First-principles data

| crystal | space group | system | method | remark | formation energy [eV] |
|---|---|---|---|---|---|
| ZnAl5S8 | I-4m2 | neutral Zn-on-S antisite (next to 3 Al and 1 Zn), 28-atom cell, from the pure elements | hybrid DFT (HSE06) | doubtful: it includes the strain energy of another functional's geometry | 4.5 |